In₂ZrF₆ [#164]; r²SCAN; electron band mass: 0.69 m₀
MgHgPtO₄ [#74]; r²SCAN; electron band mass: 0.50 m₀
Ca₂AlF₇ [#62]; r²SCAN; electron band mass: 0.62 m₀
Sr2BiAlO6 [I4/m]; r²SCAN; electron band mass: 0.40 m₀
C15H12ClN5O [P21]; r2SCAN+rVV10; electron band mass: 4.00 m₀
BaAl₂Ge₂O₈ feldspar; r²SCAN; electron band mass: 0.46 m₀
Mg3N2 [R-3c]; r²SCAN; electron band mass: 0.21 m₀
Ba₂Sn₃O₈ [#12]; r²SCAN; electron band mass: 0.39 m₀
Mg3VCl8 [R-3m]; r2SCAN+U+rVV10; electron band mass: 2.50 m₀
Rb3La2YS6 [C2/m]; r2SCAN+rVV10; electron band mass: 0.65 m₀
LiGaMo₂O₈ [#2]; r²SCAN; electron band mass: 7.80 m₀
Rb₂Li₂ZrTe₄ [#21]; r2SCAN+rVV10; electron band mass: 1.30 m₀
Cs2RuBr5Cl [I4mm]; r2SCAN+rVV10; electron band mass: 21.00 m₀
Na₄LiBr₅ [#166]; r2SCAN+rVV10; electron band mass: 0.34 m₀
aluminum oxide [#160]; r²SCAN; electron band mass: 0.39 m₀
Cs₂PbPdF₆ [#225]; r²SCAN; electron band mass: 13.00 m₀